Computed values

clean (111) facet of Cu, reaction Ru(EtCp)2 → C14H17Ru* + H* (by C-H scission; Ru(EtCp)2 = bis(ethylcyclopentadienyl)ruthenium) at a full inhibitor layer of CF3COOH (bound by CF3COOH → C2O2F3* + ½ H2; 6.1 per nm²), less one molecule per cell,, at a gas pressure of 10 Pa, in a 1.48 nm² simulation cell by transition-state theory on rev-vdW-DF2//r2SCAN+rVV10 (remark: not checked against measurements; with estimated vibrations) -> lg(k_rev/s⁻¹), T = 250 °C 12.1, log10 of the reactive sticking coefficient at 250 °C -10.4
aqueous conversion of [La(C2H3O2)(H2O)8]²⁺ (tricapped trigonal prismatic, singlet, ligand bound by 1 carboxyl O) to [La(C2H3O2)(H2O)7]²⁺ (dodecahedral, singlet, ligand bound by 1 carboxyl O), balanced by liquid water; ligand, in any protonation state: acetate by ωB97M-V/SMD//B3LYP-D4 with no outer waters (remark: not checked against measurements) -> standard Gibbs energy change at 25 °C 5.2 kJ mol⁻¹
single calcium atom on free-standing graphene with a V2(555-777) defect by RPBE on r2SCAN+rVV10 geometries (remark: the same calculation in r2SCAN+rVV10 missed its lab check) -> adsorption energy at the most stable site, relative to the isolated atom (positive = bound) 2.29 eV, ETS − E_free atom for penetration through the sheet 5.87 eV, most favorable site energy, adatom on the perfect sheet as reference -1.94 eV, energy at the top of the pass-through path measured from the adatom state on the pristine monolayer 6.23 eV
isolated neutral C–Mg atom pair, lowest-energy electronic solution found, classical scattering integral over the repulsive part of the pair potential, energy as ECM by scalar-relativistic LDA (remark: not checked against measurements) -> momentum transfer cross-section σmt at a collision energy of 100 eV 1.65 Å², momentum transfer cross-section σmt at a collision energy of 300 eV 0.822 Å², momentum transfer cross-section σmt at a collision energy of 1000 eV 0.336 Å², momentum transfer cross-section σmt at a collision energy of 3000 eV 0.115 Å²
gas-phase dissociative ionization e⁻ + W(tBu)Cl5 → W(tBu)Cl4 + Cl⁺ + 2 e⁻ by r2SCAN-D4//ωB97X-D3(BJ) (remark: not checked against measurements) -> Eth (thermochemical, 0 K) 15.15 eV
SiCl4 adsorbed on α-cristobalite SiO2(101) with 4.9 NH2 per nm², intact molecule, surface coverage 0.61 nm^-2 by rev-vdW-DF2//r2SCAN+rVV10 (remark: not checked against measurements; the surface is metastable, as it has a lower form) -> electronic adsorption energy ΔE_ads, exothermic negative -0.46 eV
amorphous oxide with a metal composition of In:Ga:Zn = 1:3:6, Zn atom (neighbours O at 1.98, 2.00 and 2.05 Å; H at 1.62 Å; nearest metal Zn at 3.00 Å; 1.62 Å from the defect) at an O vacancy holding one H (charge -1; as H on metal; the missing O was bonded to 1 Ga and 2 Zn; nearest metals Ga at 1.5 Å, Zn at 1.7 Å, Zn at 1.8 Å, Zn at 2.7 Å and Ga at 3.3 Å) by r2SCAN (remark: not checked against measurements; a learned potential made the glass; metals trap two of the electrons, and in HSE06 such forms are almost never as stable as charge +1; without the cell's charged background, about 0.2 eV higher per unit of positive charge; with the core hole its sign may differ) -> ΔEB(Zn 1s, initial state) with respect to the pristine-film Zn average 0.26 eV, change in the atom's initial-state Zn 1s binding energy on introducing the defect -0.35 eV
clean (110) facet of Mo, reaction MoCl5 → MoCl5* (between the inhibitors) at a full inhibitor layer of 1-hexyne (bound by BuCCH → C6H9* + ½ H2; 5.9 per nm²), less one molecule per cell,, simulation cell cross-section 1.54 nm² by r2SCAN+rVV10 (remark: not checked against measurements; the adsorbed precursor is ionized, so this holds only at about one per cell; the top may be a constrained point on the way into the layer) -> Ea from the adsorbed state 0.58 eV
reaction Rh(acac)3* → Rh(acac)2* + acac* on Rh(111) precovered with 2.5 CH3 per nm², 1.57 nm² cell, acac: acetylacetonate by rev-vdW-DF2 (remark: this method missed its lab check on clean surfaces' barriers; the layer rearranges into a higher form than its reference, and a lower one may exist; the search may have missed a lower arrangement of the layer; DFT didn't follow the whole path; the saddle is mainly another motion than the bond's breaking) -> intrinsic activation energy of the surface step, from the adsorbed reactant 1.02 eV
AlI3 on the Al/Rh-terminated (110) surface of RhAl by detailed balance with unit sticking on rev-vdW-DF2 (remark: this method missed its lab check on binding energies; some starts fell apart, so it may be short-lived) -> log10 k_des (s⁻¹) at 200 °C -14.8, log10 k_des (s⁻¹) at 300 °C -9.3, log10 k_des (s⁻¹) at 400 °C -5.5
Si at the Rh(111)/TiN(111) coincidence interface with Ti-terminated TiN, A = 1.00 nm² per solute, coincidence lattice of 16:13 surface meshes, azimuthal rotation 13.9°, TiN strained by -0.4% and -0.4% by r2SCAN (remark: this method missed its lab check; an idealized interface, with no sites tried inside the TiN; the conductor would break within itself first) -> Rice-Wang change in work of separation per solute atom, solute on the TiN fracture surface (negative if embrittling) 1.01 eV, solute-induced change in the work of separation per unit area, with the solute left on the TiN fracture surface 0.16 J m⁻²
Al2O3 (amorphous) contacted on both sides by TiN(001), Al atom (bonded to 4 O at 1.79 to 1.82 Å; 2.7 Å into the amorphous Al2O3 from the electrode's outer plane) in a stack by r2SCAN (remark: one small model of the interface; the stack has a lower, rebuilt form) -> Bader atomic charge QB(Al) in the electronic ground state 2.58 e, screening charge (electrons gained) on the core-hole atom in bands within roughly 1 eV of EF 0.08
4-atom Ru cluster on bare β-Si3N4(0001), minimum-energy surface-parallel geometry by r2SCAN+rVV10 (remark: the surface is metastable, as it has a lower form) -> minimum Ru–Ru distance within the cluster 2.24 Å, distance to the nearest surface N atom 1.95 Å, overall charge state of the cluster from Bader charge analysis -0.04 e, total Hirshfeld spin moment of the cluster 0.0 μB, adhesion energy relative to the free cluster frozen in its supported geometry (positive = bound) 13.80 eV
wurtzite GaN with Dy on 4.17% of the cation sites, stress-free, one quasi-random Ga46Dy2N48 cell by r2SCAN+rVV10 -> ECN of Ga 4.0, mean interatomic distance from Ga to its bonded neighbors 1.948 Å, ECN of Dy 4.0, mean interatomic distance from Dy to its bonded neighbors 2.195 Å, ECN of N 3.9, mean interatomic distance from N to its bonded neighbors 1.952 Å
[Zr(O2)(H2O)6]2+ cation in aqueous media, dodecahedral, singlet, ligand bound by 2 O; ligand, in any protonation state: peroxide by ωB97M-V/SMD//B3LYP-D4 with 12 explicit outer waters -> total IAO charge of the explicit outer hydration shell 0.62 e
gas-phase dissociative electron attachment e⁻ + MgHEt → MgH + C2H5⁻ by ωB97M-V//ωB97X-D3(BJ) (remark: not checked against measurements) -> Eth (thermochemical, 0 K) 2.72 eV
the gas-phase ion-pair formation e⁻ + W(CO)4(NCMe) → W(CO)3(NCMe)⁻ + CO⁺ + e⁻, NCMe: acetonitrile by r2SCAN-D4//ωB97X-D3(BJ) (remark: not checked against measurements) -> Eth (thermochemical, 0 K) 14.09 eV
gaseous AsH(OH)⁻, singlet, anion of: hydrido(hydroxo)arsenic by ωB97X-D3(BJ) -> harmonic frequency ω_1 (of 6 modes, lowest first) 383 cm^-1, harmonic frequency ω_2 (of 6 modes, lowest first) 557 cm^-1, harmonic frequency ω_3 (of 6 modes, lowest first) 793 cm^-1, harmonic frequency ω_4 (of 6 modes, lowest first) 953 cm^-1, harmonic frequency ω_5 (of 6 modes, lowest first) 2054 cm^-1, harmonic frequency ω_6 (of 6 modes, lowest first) 3911 cm^-1
otherwise bare Y2O3(111) slab in the bixbyite structure carrying 1.5 adsorbed HF per nm², 1.94 nm^2 surface supercell by r2SCAN+rVV10 (remark: from a provisional projection) -> ⟨ICOHP⟩ of intact O–Y back bonds, before modification, surface O sites taking up 1 added H -4.43 eV, mean ICOHP of the intact O–Y back bonds after modification, for surface O bonded to 1 added H -2.54 eV
AlMe2Cl adsorbed on Si(100)-(2×1), with one OH and one H on each dimer, and every OH on the same side of the row, intact molecule, surface coverage 0.85 nm^-2 by HSE06-D3//r2SCAN+rVV10 (remark: not checked against measurements; counts from the monomer, though the vapour can be largely dimers) -> electronic adsorption energy ΔE_ads, exothermic negative -1.65 eV
the reaction MoBr* → Mo* + Br* on Si-terminated Mo3Si(110) by rev-vdW-DF2 -> stretched Mo-Br bond length in the TS geometry (bond breaking) 4.01 Å, imaginary frequency of the transition state (magnitude, rigid slab) 36 cm^-1, net Bader charge on the adsorbate in the activated complex -0.31 e, zero-point vibrational energy correction to the forward reaction barrier -0.01 eV
[Ir(H2O)6]³⁺(aq) + NH2OH(aq) ⇌ [Ir(NH2OH)(H2O)5]³⁺(aq) + H2O, ligand, in any protonation state: hydroxylamine by ωB97M-V/SMD//B3LYP-D4 with 12 explicit outer waters plus a DLPNO-CCSD(T) correction found without them (remark: the same calculation in ωB97M-V/SMD missed its lab check; the method's mean absolute error on like measurements is 2.3 log units) -> log10 of the association constant at 25 °C 12.3
isolated neutral Al–Zn atom pair, most stable electronic state found by scalar-relativistic r2SCAN -> energy difference ΔE between the second-lowest and lowest electronic configurations found at a separation of 0.45 Å 0.25 eV, energy difference ΔE between the second-lowest and lowest electronic configurations found at a separation of 0.7 Å 0.23 eV, energy difference ΔE between the second-lowest and lowest electronic configurations found at a separation of 0.8 Å 0.68 eV, energy difference ΔE between the second-lowest and lowest electronic configurations found at a separation of 1.2 Å 0.98 eV, energy difference ΔE between the second-lowest and lowest electronic configurations found at a separation of 1.3 Å 0.71 eV, energy difference ΔE between the second-lowest and lowest electronic configurations found at a separation of 1.4 Å 0.46 eV
rock salt GaN with Y on 25% of the cation sites, stress-free, one quasi-random Ga36Y12N48 cell by LDA (remark: the same calculation in r2SCAN+rVV10 missed its lab check) -> total energy difference with respect to the wurtzite phase 488.5 meV per formula unit
amorphous In-Ga oxide (In:Ga = 1:2), O atom (neighbours In at 2.08 Å (which has 6 O), In at 2.17 Å (6 O), In at 2.17 Å (5 O), In at 2.63 Å (5 O); 2.7 Å from the defect) at interstitial H (charge -1; as H on metal; nearest metals In at 1.8 Å, In at 2.0 Å, Ga at 2.8 Å, In at 3.0 Å and In at 3.6 Å) by HSE06 on r2SCAN geometries (remark: such values missed their lab check; a learned potential made the glass; usually not the lowest form at this charge; includes a lasting rearrangement of the glass) -> NQCC C_Q for ¹⁷O -2.71 MHz, quadrupole asymmetry parameter η 0.64
hydroxylated monoclinic ZrO2(-111) with 4.5 bridging OH/nm², reaction O-H* + (O)2Zr(NMe2)2* → (O)3Zr(NMe2)* + HNMe2 (later ligand exchange; following O-H* + Zr(NMe2)4 → O-Zr(NMe2)3* + HNMe2 and then O-H* + O-Zr(NMe2)3* → (O)2Zr(NMe2)2* + HNMe2; the grafted Zr is bonded to four O of the surface), periodic surface cell, 1.33 nm² by HSE06-D3(BJ)//r2SCAN+rVV10 (remark: not checked against measurements; the initial surface has a lower form) -> reaction energy to infinitely separated products (best site among those sampled) 0.85 eV
coincidence interface of tetragonal MoSi2(110) with N-terminated WC-type TaN(0001), coincidence-site match of 4:9 surface cells, θ = 0.1°, TaN strain 2.8%, 2.5% by r2SCAN (remark: an idealized interface) -> r_min(Mo–N) across the interface 2.06 Å, r_min(Mo–Ta) across the interface 2.85 Å, r_min(Si–N) across the interface 1.71 Å, r_min(Si–Ta) across the interface 2.56 Å
amorphous GeS2, one H2 molecule, at one cell's bottleneck, in a ring of 9 Ge and 9 S atoms, centred 2.64 Å from the nearest atom of the undisturbed glass, closest contact H to S 2.81 Å by PBE0-D3(BJ) on r2SCAN+rVV10 geometries (remark: not checked against measurements; a learned potential made the glass; one of the path's saddles is unconfirmed, so the barrier may be too low) -> bottleneck energy of the easiest permeation path through the glass, relative to the permeant in vacuum 0.08 eV, percolation barrier for diffusion through the glass, measured from the deepest site 0.21 eV
amorphous In-Ga-Zn oxide (In:Ga:Zn = 1:2:1), Ga atom (bonded to 4 O at 1.80 to 1.87 Å), defect-free, quenched sample 1 by r2SCAN with semicore states (remark: such values missed their lab check; a learned potential made the glass) -> ⁷¹Ga quadrupole coupling C_Q (eQV_zz/h) 32.3 MHz
4H-carborundum [P6_3mc], substitutional In on the Si site, 4H, hexagonal Si site, charge state -1 by PBEsol (remark: from a small supercell, whose images affect the defect strongly) -> smallest eigenvalue of the on-site force-constant matrix of In 19.4 eV/Å², middle eigenvalue of the on-site force-constant matrix of In 20.0 eV/Å², on-site spring constant k_max of indium in the direction of greatest stiffness 20.0 eV/Å²
amorphous oxide with a metal composition of In:Ga:Zn = 2:1:2, O atom (bonded to 1 In, 1 Ga and 2 Zn; 3.40 Å from the defect) at an O vacancy (charge 0; the missing O was bonded to 1 In, 1 Ga and 1 Zn; nearest metals Ga at 1.5 Å, Zn at 1.6 Å, In at 2.2 Å, Zn at 3.3 Å and Zn at 3.4 Å) by r2SCAN (remark: not checked against measurements; a learned potential made the glass; with the core hole its sign may differ) -> ΔEB(O 1s, initial state) with respect to the pristine-film O average 0.75 eV, change in the atom's initial-state O 1s binding energy on introducing the defect -0.11 eV
the reaction CHCHCHC* → CCHCHC* + H* on N/Ti-terminated TiN(100) by optB88-vdW//rev-vdW-DF2 (remark: the same calculation in rev-vdW-DF2 missed its lab check) -> intrinsic activation energy of the surface step, from the adsorbed reactant 1.53 eV